DFT results

β-gallium sesquioxide (space group C2/m), zinc at the gallium position, charge +1, spin 1, on the Ga site with 4 O at a mean 1.84 Å, about Cs symmetry, nucleus: Ga with 4 O at 1.82 to 1.87 Å, 3.22 Å from the atom with the most spin, mean of 2 alike; r2SCAN on HSE06 geometries (remark: the isotropic part lacks core polarization; in a test radical the isotropic part was over 25% off the all-electron value); ⁶⁹Ga isotropic hyperfine coupling -16.5 MHz; axial hyperfine coupling constant b of ⁶⁹Ga (with A∥ = a + 2b) 0.36 MHz
gallium mononitride, pair made of boron at the gallium position and a gallium vacancy, charge -2, spin 1/2, about C1 symmetry, nucleus: Ga with 4 N at 1.93 to 1.99 Å, 4.36 Å from the atom with the most spin; PBEsol on HSE06 geometries (remark: the isotropic part lacks core polarization); ⁶⁹Ga isotropic hyperfine coupling 32.9 MHz; axial hyperfine coupling constant b of ⁶⁹Ga (with A∥ = a + 2b) 6.69 MHz
InGaZnO4 (space group P2/m), Al on Zn's site next to a vacancy of In, Ga and Zn ordered in rows, charge -1, spin 1/2, on the In site with 6 O at a mean 2.19 Å, about Cs symmetry, nucleus: Ga with 5 O at 1.87 to 2.17 Å, 3.7 Å from the atom with the most spin, mean of 2 alike; HSE06 hybrid DFT (remark: the isotropic part lacks core polarization); ⁶⁹Ga isotropic hyperfine coupling -2.84 MHz; axial hyperfine coupling constant b of ⁶⁹Ga (with A∥ = a + 2b) 0.38 MHz